We ran an optimally tuned hybrid with spin-orbit coupling on zincblende indium(III) phosphide and found that its calculated band gap is 1.6 eV. In the lab, InP (F-43m) shows a band gap of 1.34 eV (zincblende, 300 K, direct). When NiMg26O27 (Fm-3m) is calculated with HSE06, the calculated band gap is 5.6 eV.